Density: theory against experiment

Ce2O3 (Ia-3)
- experiment: 6.2 g/cm³ (cubic, 298 K)
- calculated, r2SCAN+U: 6.16 g/cm³

Tb2Ti2O7 (Fd-3m)
- experiment: 6700 kg/m³, or 6.7 g/cm³
- calculated, DFT (r2SCAN): 6.74 g/cm³
- calculated, HSEsol: 6.93 g/cm³
- calculated, r2SCAN+rVV10: 6.79 g/cm³
- calculated, hybrid DFT (HSE06): 6.78 g/cm³

carlfriesite (CaTe3O8)
- experiment: 5.699 g/cm³ (carlfriesite, calculated from cell, X-ray)
- calculated, DFT (r2SCAN): 5.65 g/cm³
- calculated, r2SCAN+rVV10: 5.79 g/cm³
- calculated, hybrid DFT (HSE06): 5.59 g/cm³

Ho7FeI12 (R-3)
- experiment: 6.323 g/cm³ (single crystal, 293 K, X-ray density, single-crystal X-ray diffraction)
- calculated, r2SCAN+rVV10: 6.37 g/cm³

Rb2Mn(SO4)2·6H2O (P21/c)
- experiment: 2.49 g/cm³ (288 K)
- calculated, r2SCAN+U: 2.5 g/cm³

quartz-type AlAsO4
- experiment: 3.25 g/cm³ (trigonal, 298 K)
- experiment: 3.36 g/cm³ (trigonal, 293 K, X-ray density)
- calculated, DFT (r2SCAN): 3.33 g/cm³
- calculated, DFT (PBEsol): 3.304 g/cm³
- calculated, DFT (PBE): 3.15 g/cm³

UVO5 (Pbcm)
- experiment: 6.71 g/cm³ (single crystal, X-ray diffraction)
- calculated, r2SCAN+rVV10: 6.72 g/cm³
- calculated, r2SCAN+U: 6.63 g/cm³

Cr3Si-type Nb3Sb
- experiment: 9.126 g/cm³ (β-W)
- calculated, DFT (r2SCAN): 9.03 g/cm³
- calculated, MS2: 9.14 g/cm³
- calculated, DFT (PBEsol): 9.261 g/cm³
- calculated, DFT (PBE): 8.972 g/cm³
- calculated, DFT-LDA: 9.445 g/cm³